crystal; system; functional; remark; overall barrier (without zero-point energy) [eV]; zero-point correction to the barrier [eV]; rate prefactor (300 °C) [s⁻¹]
outward migration of atomic oxygen at the silicon-terminated (021) surface of ZrSi2; axes c < a < b, the most weakly bound atom of an adsorbed layer of 4.9 O atoms/nm² (3 per cell), with the others left on the surface, from its most stable site 2.58 to 5.16 Å deep to that up to 2.58 Å deep; rev-vdW-DF2; not checked against measurements; 0.53; -0.02; 6.9e+12